First-principles data

HISS run on interstitial-type O defect near the boundary of non-crystalline HfO2 on non-crystalline In2O3, 1.7 Å into the amorphous HfO2 from interface 2, bonded to 2 In + 1 O at charge +2, bonded to 2 Hf + 1 In at charge -2 (remark: one site in one model; a metastable level in HSE06; not converged with the cell's size; its depth differs with its charge; the same calculation in HSE06 missed its lab check) finished: Et − Ev (+2/+1), a-In2O3 = 2.06 eV, Et − Ev (+1/0), a-In2O3 = 2.14 eV